First-principles data

DFT (LDA) predicts that AgScSe2 (space group R-3m) (remark: doubtful: it includes the strain energy of another functional's geometry) has an energy of formation of -0.99 eV/atom.
SevenNet-0 (machine-learned potential) gives BiMn3Cu3Sb2 (space group P3m1) a bulk modulus of 73 GPa.